First-principles data

| compound | symmetry | theory | total spin moment (SOC included) [μB per formula unit] |
|---|---|---|---|
| CaTaNi10 | Pmmm | r²SCAN | 3.48 |
| La10Sn3Bi3 | #189 | r²SCAN | 6.33 |
| Cu6TaO8 | #22 | r²SCAN+U | 1.01 |
| K4YNp3O12 | C2/m | r²SCAN+U | 1.90 |